DFT results

We ran transition-state theory on RPBE with r²SCAN+rVV10's prefactor on a single Hf adatom on Cu(100) (remark: the same calculation in r2SCAN+rVV10 missed its lab check on barriers) and found that its hop frequency per pathway in the easiest direction at 25 °C is 2100 s⁻¹, its hop frequency per pathway in the easiest direction at 100 °C is 130000 s⁻¹, its hop frequency per pathway in the easiest direction at 250 °C is 1.5e+07 s⁻¹ and its hop frequency per pathway in the easiest direction at 400 °C is 2e+08 s⁻¹.
We ran transition-state theory on PBEsol with r²SCAN+rVV10's prefactor on a single In atom adsorbed on Ru(0001) (remark: the same calculation in r2SCAN+rVV10 missed its lab check on barriers) and found that its hop frequency per pathway in the easiest direction at 25 °C is 6.3e+10 s⁻¹.
We ran transition-state theory on RPBE with r²SCAN+rVV10's prefactor on a single Ir adatom on the Ir_0.75Ge_0.25 surface alloy on Ir(111) (alloyed in the top layer only) (remark: not checked against measurements; the adatom is metastable, as it's lower once it enters or rearranges the surface; the adatom is partly embedded, or the surface buckles under it; the added element's arrangement is assumed) and found that its hop frequency per pathway in the easiest direction at 25 °C is 46000 s⁻¹, its hop frequency per pathway in the easiest direction at 100 °C is 1.8e+06 s⁻¹, its hop frequency per pathway in the easiest direction at 250 °C is 1.2e+08 s⁻¹ and its hop frequency per pathway in the easiest direction at 400 °C is 1.2e+09 s⁻¹.
When a single Au atom adsorbed on W(110) is calculated with transition-state theory on PBEsol with r²SCAN+rVV10's prefactor (remark: the same calculation in r2SCAN+rVV10 missed its lab check on barriers), the hop frequency per pathway in the easiest direction at 25 °C is 3.8e+07 s⁻¹, the hop frequency per pathway in the easiest direction at 100 °C is 2.9e+08 s⁻¹, the hop frequency per pathway in the easiest direction at 250 °C is 2.9e+09 s⁻¹ and the hop frequency per pathway in the easiest direction at 400 °C is 1e+10 s⁻¹.
When a single Mo adatom on one-layer WS$_{2}$ is calculated with transition-state theory on PBEsol with r²SCAN+rVV10's prefactor (remark: the same calculation in r2SCAN+rVV10 missed its lab check on barriers; assumes that the spin changes freely along the path; functionals disagree on its spin), the hop frequency per pathway in the easiest direction at 25 °C is 44 s⁻¹, the hop frequency per pathway in the easiest direction at 100 °C is 6100 s⁻¹, the hop frequency per pathway in the easiest direction at 250 °C is 1.7e+06 s⁻¹ and the hop frequency per pathway in the easiest direction at 400 °C is 3.8e+07 s⁻¹.
We ran transition-state theory on RPBE with r²SCAN+rVV10's prefactor on a single Cu adatom on Mo(110) with Sn in a quarter of its top layer (remark: not checked against measurements; the added element's arrangement is assumed) and found that its hop frequency per pathway in the easiest direction at 25 °C is 880 s⁻¹, its hop frequency per pathway in the easiest direction at 100 °C is 72000 s⁻¹, its hop frequency per pathway in the easiest direction at 250 °C is 1.1e+07 s⁻¹ and its hop frequency per pathway in the easiest direction at 400 °C is 1.8e+08 s⁻¹.
When a single Pt atom adsorbed on Co(0001) is calculated with transition-state theory on r²SCAN+rVV10 with RPBE's prefactor (remark: this method missed its lab check on barriers), the hop frequency per pathway in the easiest direction at 25 °C is 4.7e+10 s⁻¹.
When a single Mo adatom on two layers of pseudomorphic Nb on Ta(110) is calculated with transition-state theory on RPBE with r²SCAN+rVV10's prefactor (remark: not checked against measurements; the added element's arrangement is assumed), the hop frequency per pathway in the easiest direction at 25 °C is 2.1e+06 s⁻¹, the hop frequency per pathway in the easiest direction at 100 °C is 3.3e+07 s⁻¹, the hop frequency per pathway in the easiest direction at 250 °C is 7.5e+08 s⁻¹ and the hop frequency per pathway in the easiest direction at 400 °C is 4.2e+09 s⁻¹.